First-principles data

- monolayer ZrSe2 on W(111): r²SCAN+rVV10 (remark: the sheet didn't stay whole) unrelaxed separation energy per unit area 2.20 J m-2, height of the monolayer above the substrate surface 1.86 Å, contact work function 4.20 eV, vacuum level (VL) shift due to the added sheet 0.884 eV
- orthorhombic FeP2 (010) with an orthorhombic Cu3Sn (100) overlayer: r²SCAN+rVV10 shortest interatomic distance across the interface 2.32 Å, dipole potential step across the interface -0.450 eV
- Ir3Ti on amorphous HfO2: r²SCAN with HSE06 band edges (remark: a learned potential made the glass; doubtful) p-SBH 3.45 eV
- Al0.0625Ga0.9375As/In0.75Al0.25P on GaAs(110): HSE06+SOC conduction band offset ΔE_c (positive if lower in Al0.0625Ga0.9375As) 0.127 eV, valence band offset ΔE_v (positive if lower in In0.75Al0.25P) 0.422 eV, computed energy gap of Al0.0625Ga0.9375As 1.38 eV, computed energy gap of In0.75Al0.25P 1.93 eV